Computed values

With r2SCAN+rVV10, we obtain for La<sub>2</sub>NiP (#63) a cell volume per atom of 26 Å^3/atom.
With r2SCAN, we obtain for Sr2Pt6SiB (R-3m) a cell volume per atom of 18 Å^3/atom.
With r2SCAN, we obtain for CFe<sub>2</sub>HfSi (#63) a cell volume per atom of 12 Å^3/atom.
Calculations on PdScSi<sub>2</sub> (#63) with r2SCAN yield a cell volume per atom of 16 Å^3/atom.
Calculations on In<sub>2</sub>Mg<sub>2</sub>Ni<sub>3</sub> (#166) with r2SCAN yield a cell volume per atom of 16 Å^3/atom.
With r2SCAN, we obtain for AcGe<sub>2</sub>LiPt<sub>2</sub> (#164) a cell volume per atom of 20 Å^3/atom.
Calculations on Ga<sub>2</sub>InSr<sub>8</sub> (#12) with r2SCAN yield a cell volume per atom of 39 Å^3/atom.
Calculations on BaMg<sub>2</sub>Pd (#63) with r2SCAN yield a cell volume per atom of 27 Å^3/atom.